Computed values

BaTmNpO6 (P-31c, No. 163) / r2SCAN meta-GGA (remark: 4f levels left out) / formation enthalpy with spin-orbit coupling -3.266 eV per atom
DyFe2PaO8 (I-4m2, No. 119) / r²SCAN+U (remark: 4f levels left out) / formation enthalpy with spin-orbit coupling -2.591 eV per atom
Bi2Sb3 (Cm) / r²SCAN+rVV10 / formation enthalpy with spin-orbit coupling 0.019 eV per atom
K2HoNpO6 (Fm-3m, No. 225) / r2SCAN meta-GGA (remark: 4f levels left out) / formation enthalpy with spin-orbit coupling -2.929 eV per atom
K2Er2NpSe6 (C2/m) / r²SCAN+rVV10 (remark: 4f levels left out) / formation enthalpy with spin-orbit coupling -1.912 eV per atom
Pm6UO12 (R-3) / r2SCAN meta-GGA (remark: 4f levels left out) / formation enthalpy with spin-orbit coupling -3.726 eV per atom
C15 RbBi2 / r²SCAN+rVV10 / formation enthalpy with spin-orbit coupling -0.408 eV per atom
PrNpO4 (R-3m, No. 166) / r2SCAN meta-GGA (remark: 4f levels left out) / formation enthalpy with spin-orbit coupling -3.565 eV per atom
K2Dy2USe6 (C2/m, No. 12) / r²SCAN+rVV10 (remark: 4f levels left out) / formation enthalpy with spin-orbit coupling -1.897 eV per atom
HoErAc2O6 (P2_1/c, No. 14) / r2SCAN meta-GGA (remark: 4f levels left out) / formation enthalpy with spin-orbit coupling -3.796 eV per atom
PmBiPa2O8 (Pmmm) / r2SCAN meta-GGA (remark: 4f levels left out) / formation enthalpy with spin-orbit coupling -3.359 eV per atom
K3Ho3US8 (R-3m, No. 166) / r²SCAN+rVV10 (remark: 4f levels left out) / formation enthalpy with spin-orbit coupling -2.107 eV per atom
DyPaN2Se (I4mm) / r2SCAN meta-GGA (remark: 4f levels left out) / formation enthalpy with spin-orbit coupling -2.070 eV per atom
DyPaMoO6 (P4_2nm, No. 102) / r2SCAN meta-GGA (remark: 4f levels left out) / formation enthalpy with spin-orbit coupling -3.210 eV per atom
Er2UO6 (Immm, No. 71) / r2SCAN meta-GGA (remark: 4f levels left out) / formation enthalpy with spin-orbit coupling -3.812 eV per atom
Sm2UN4 (Pbam, No. 55) / r2SCAN meta-GGA (remark: 4f levels left out) / formation enthalpy with spin-orbit coupling -1.799 eV per atom
Tl3Nd2NpS6 (C2/m, No. 12) / r²SCAN+rVV10 (remark: 4f levels left out) / formation enthalpy with spin-orbit coupling -1.566 eV per atom
BaPrNpO6 (P-31c, No. 163) / r2SCAN meta-GGA (remark: 4f levels left out) / formation enthalpy with spin-orbit coupling -3.139 eV per atom
Rb3Sm3US8 (R-3m) / r²SCAN+rVV10 (remark: 4f levels left out) / formation enthalpy with spin-orbit coupling -2.074 eV per atom